DFT results

| compound | symmetry | system | theory | remark | result |
|---|---|---|---|---|---|
| NiAlF6 | R-3 | - | r²SCAN | - | enthalpy of formation -2.9 eV/atom |
| Ir₂SiZr | Cmcm | under biaxial strain of -0.75% in the (010) plane | r²SCAN | - | N(E) within ~0.2 eV of EF 0.552 states/eV per atom; strain energy per atom 2.595 meV atom⁻¹; average in-plane stress (σxx + σyy)/2 (tensile > 0) -3.583 GPa |
| Fe₅Ga₆Mn | Immm | - | PBEsol | not the ground state | ρ 8.502 g/cm3; mean distance to the closest neighbouring atom 2.561 Å; a-axis length 3.702 Å; b lattice parameter 7.158 Å; c lattice constant 11.09 Å; average Fe-site bond length (8 nearest neighbors) 2.571 Å |
| Al₄CoGe₂Sc₂ | I4/mmm | - | r²SCAN | - | mean atomic volume 17 Å^3/atom |